| Formula | Theory | Remark | Penetration barrier through the sheet from the most stable site [eV] |
|---|---|---|---|
| single Mo atom on freestanding pristine monolayer 1T-SnS2 | HSE06+rVV10 on r2SCAN+rVV10 geometries | not checked against measurements; assumes that the spin changes freely; a lower state that displaces an atom of the sheet isn't counted | 1.86 |